Calculated properties

compound & symmetry & functional & remark & semilocal-DFT surface bandgap [eV] \\
\hline
Si(SO$_{4}$)$_{2}$ & No. 58 & a search for surface states (r2SCAN) & may differ on a face or cut of like energy; a learned potential puts a cut that couldn't be used 0.13 J/m² lower & 3.97 \\